Computed values

DFT (r2SCAN) gives an O atom (bonded to 4 In; to 3 In and 1 Zn without the defect; 2.08 Å from the defect) at an O vacancy holding one H (charge +1; as H on metal; the missing O was bonded to 3 In; nearest metals In at 2.1 Å, In at 2.2 Å, In at 2.5 Å, Zn at 3.1 Å and Zn at 3.1 Å) in amorphous In-Zn oxide (In:Zn = 2:1) (remark: not checked against measurements; a learned potential made the glass; without the cell's charged background, about 0.2 eV higher per unit of positive charge; with the core hole its sign may differ) an initial-state chemical shift of the O 1s binding energy from its mean in the defect-free film of 0.48 eV and an initial-state ΔBE(O 1s) vs. the same atom without the defect of 0.48 eV.
RPBE//r2SCAN+rVV10 gives the vacancy left by removing a top Cr atom (originally bonded to 5 F) and 3 F on CrF3(01-12) at its fivefold site (1.27 nm² cell) (remark: not checked against measurements; includes a rearrangement of the surface) a change in energy once the other metal atoms can change sites of -0.86 eV.